Calculated properties

Crystal & Symmetry & Method & Result \\
\hline
SrPdIn$_6$ & P4/mmm, tetragonal & DFT (r2SCAN) & bandwidth of hyperbolic dispersion 0.00 eV; chroma in the L*a*b* color space 1; CIELAB L* 84; a* (CIE 1976 L*a*b*) 1; b* color value (+ yellow, − blue) 0.0; minimum principal-axis plasma energy ħω_p,min 4.23 eV \\
tetragonal MoSi$_2$ & - & DFT (r2SCAN) & bandwidth of hyperbolic dispersion 0.00 eV; chroma in the L*a*b* color space 6; CIELAB L* 74; a* (CIE 1976 L*a*b*) 0.00; b* color value (+ yellow, − blue) -6; minimum principal-axis plasma energy ħω_p,min 2.14 eV \\
antiperovskite Ba3SnO & Pm-3m & r2SCAN+rVV10 & bandwidth of hyperbolic dispersion 0.00 eV; chroma in the L*a*b* color space 8; CIELAB L* 68.9; a* (CIE 1976 L*a*b*) -2; b* color value (+ yellow, − blue) 8; solar absorptivity of a planar surface 62 % \\
In2SnBi2 & C2/m & r2SCAN+rVV10 & bandwidth of hyperbolic dispersion 0.00 eV; chroma in the L*a*b* color space 1; CIELAB L* 88.8; a* (CIE 1976 L*a*b*) 0.00; b* color value (+ yellow, − blue) 1; minimum principal-axis plasma energy ħω_p,min 8.28 eV \\
HfTaC$_2$ & R$\bar{3}$m, rhombohedral & DFT (r2SCAN) & bandwidth of hyperbolic dispersion 0.00 eV; chroma in the L*a*b* color space 11; CIELAB L* 58; a* (CIE 1976 L*a*b*) 9; b* color value (+ yellow, − blue) -6; minimum principal-axis plasma energy ħω_p,min 6.35 eV \\
CoGa$_2$Al$_6$ & P$\bar{6}$2m, hexagonal & DFT (r2SCAN) & bandwidth of hyperbolic dispersion 0.00 eV; chroma in the L*a*b* color space 4; CIELAB L* 86; a* (CIE 1976 L*a*b*) 2; b* color value (+ yellow, − blue) -3; minimum principal-axis plasma energy ħω_p,min 4.66 eV \\
ZrTiTe4 & P2/m & r2SCAN+rVV10 & bandwidth of hyperbolic dispersion 0.00 eV; chroma in the L*a*b* color space 8; CIELAB L* 63; a* (CIE 1976 L*a*b*) 8; b* color value (+ yellow, − blue) -3; minimum principal-axis plasma energy ħω_p,min 1.61 eV \\
Tc$_2$Al & I4/mmm, tetragonal & DFT (r2SCAN) & bandwidth of hyperbolic dispersion 0.00 eV; chroma in the L*a*b* color space 9; CIELAB L* 79; a* (CIE 1976 L*a*b*) 4; b* color value (+ yellow, − blue) -8; minimum principal-axis plasma energy ħω_p,min 4.37 eV \\